{"compound": "germanium(II) oxide", "space_group": "Imm2", "system": "nanosheet, 1 layer", "method": "rVV10", "energy of cleavage [J/m²]": 0.2}
{"compound": "Hf3Te2", "space_group": "I4/mmm", "system": "nanosheet, 3 layers", "method": "r2SCAN+rVV10", "energy of cleavage [J/m²]": 0.5}
{"compound": "Sn4PtS10", "space_group": "C2/m", "system": "sheet, 1 layer", "method": "SevenNet-0+D3(BJ) (machine-learned potential)", "energy of cleavage [J/m²]": 0.3}
{"compound": "TaW2SnS8", "space_group": "Cm", "system": "nanosheet, 2 layers", "method": "rVV10", "energy of cleavage [J/m²]": 0.5}